Calculated properties

monoclinic intermetallic Nb$_2$Pd$_8$In in C2/m was studied in DFT (r2SCAN), where its average Nb Bader charge equals 1.44 e, its average Pd Bader charge equals -0.45 e and its average In Bader charge equals 0.75 e.

Within DFT (r2SCAN), tetragonal AsMg$_2$Rh$_5$Si$_2$ in P4/mbm is found to have an imaginary part of the dielectric constant due to interband transitions at 0.5 eV of 60, an imaginary part of the dielectric constant due to interband transitions at 0.75 eV of 39, an imaginary part of the dielectric constant due to interband transitions at 1 eV of 36, an imaginary part of the dielectric constant due to interband transitions at 1.25 eV of 31, an imaginary part of the dielectric constant due to interband transitions at 1.5 eV of 24 and an imaginary part of the dielectric constant due to interband transitions at 2 eV of 22.

Within r2SCAN+rVV10, monoclinic Ni$_2$CrTe$_3$ (nickel chromium telluride) in P2$_1$/m is found to have a formation energy per atom of -0.2 eV per atom.

Within DFT (r2SCAN), tetragonal intermetallic V$_5$CoIr$_4$ in P4/mmm is found to have a V 3d projected DOS at the Fermi level (states/eV per V atom) of 1.27, a Co 3d projected DOS at the Fermi level (states/eV per Co atom) of 0.41 and an Ir 5d projected DOS at the Fermi level (states/eV per Ir atom) of 0.37.